According to r2SCAN with HSE06 band edges, erbium substituting for cadmium (ErCd) in Cd$_{2}$ZnS$_{3}$ (Imm2, no. 44) (in the growth regime where the defect forms most readily) has a formation energy (charge +1, Fermi level at VBM) of -0.69 eV and a formation energy (charge 0, Fermi level at VBM) of 1.65 eV. According to r2SCAN+rVV10 with HSE06 band edges, La on Hg's site in MgHgSe2 (P-4m2) (in the growth that favours it most) has a formation energy (charge +1, Fermi level at VBM) of 0.27 eV and a formation energy (charge 0, Fermi level at VBM) of 1.77 eV. According to r2SCAN+rVV10 with HSE06 band edges, an indium-on-arsenic antisite (InAs) in In$_{3}$AsSe$_{6}$ (P$\bar{1}$, no. 2) (in the growth regime where the defect forms most readily) (remark: further charges may be stable) has a formation energy (charge 0, Fermi level at VBM) of 0.19 eV, a formation energy (charge -1, Fermi level at VBM) of 1.82 eV and a formation energy (charge -2, Fermi level at VBM) of 3.34 eV. At the r2SCAN+rVV10 with HSE06 band edges level, I vacancy in C11H10Cu2I2N2S (P-1) (site 2i at 0.4 0.23 0.56, in equilibrium with the phases into which the crystal would decompose) (remark: further charges may be stable) shows a formation energy (charge +1, Fermi level at VBM) of 0.15 eV and a formation energy (charge -1, Fermi level at VBM) of 5.49 eV. At the r2SCAN with HSE06 band edges level, fluorine substituting for oxygen (FO) in Sr$_{3}$SbBO$_{3}$ (P6$_{3}$/mmc, no. 194) (in the growth regime where the defect forms most readily) shows a formation energy (charge +1, Fermi level at VBM) of 0.06 eV and a formation energy (charge -1, Fermi level at VBM) of 4.93 eV. At the r2SCAN with HSE06 band edges level, lanthanum substituting for strontium (LaSr) in Ba$_{3}$SrZn$_{2}$W$_{2}$O$_{12}$ (R3m, no. 160) (in the growth regime where the defect forms most readily) (remark: further charges may be stable) shows a formation energy (charge +1, Fermi level at VBM) of -2.96 eV and a formation energy (charge 0, Fermi level at VBM) of 0.84 eV. At the r2SCAN+rVV10 with HSE06 band edges level, tin substituting for antimony (SnSb) in Sb$_{2}$S$_{3}$ (antimony(III) sulfide) (C2/m, no. 12) (most favourable growth environment for this defect, position 4i, (x, y, z) = (0.25, 0, 0.68)) (remark: further charges may be stable) shows a formation energy (charge +1, Fermi level at VBM) of 0.34 eV, a formation energy (charge 0, Fermi level at VBM) of 0.91 eV and a formation energy (charge -1, Fermi level at VBM) of 1.36 eV. According to r2SCAN with HSE06 band edges, zirconium substituting for yttrium (ZrY) in moskvinite-(Y) (KNa$_{2}$YSi$_{6}$O$_{15}$) (in the growth regime where the defect forms most readily) (remark: further charges may be stable) has a formation energy (charge +1, Fermi level at VBM) of -4.43 eV. At the r2SCAN with HSE06 band edges level, nitrogen substituting for oxygen (NO) in In$_{2}$SnO$_{5}$ (Cmcm, no. 63) (growth environment most conducive to this defect, lattice site 4c (0, 0.75, 0.25)) shows a formation energy (charge +1, Fermi level at VBM) of 2.14 eV, a formation energy (charge 0, Fermi level at VBM) of 3.13 eV and a formation energy (charge -1, Fermi level at VBM) of 4.79 eV. At the r2SCAN with HSE06 band edges level, a copper-on-mercury antisite (CuHg) in CuHg$_{2}$GaS$_{4}$ (I$\bar{4}$, no. 82) (2b lattice site, (x, y, z) = (0, 0, 0.5), growth limit where this defect forms most easily) shows a formation energy (charge 0, Fermi level at VBM) of 0.72 eV and a formation energy (charge -1, Fermi level at VBM) of 0.83 eV. At the r2SCAN+rVV10 with HSE06 band edges level, F on Te's site in Cd4Te3Se (R3m) (site 3a at 0 0 0.94, in the growth that favours it most) shows a formation energy (charge +1, Fermi level at VBM) of 0.41 eV and a formation energy (charge -1, Fermi level at VBM) of 2.54 eV. According to r2SCAN with HSE06 band edges, a hafnium-site vacancy (VHf) in Cu$_{2}$HfTe$_{2}$Se (C2/m, no. 12) (in the growth regime where the defect forms most readily) (remark: further charges may be stable) has a formation energy (charge 0, Fermi level at VBM) of 2.53 eV, a formation energy (charge -1, Fermi level at VBM) of 2.69 eV, a formation energy (charge -2, Fermi level at VBM) of 2.79 eV, a formation energy (charge -3, Fermi level at VBM) of 3.08 eV and a formation energy (charge -4, Fermi level at VBM) of 4.29 eV.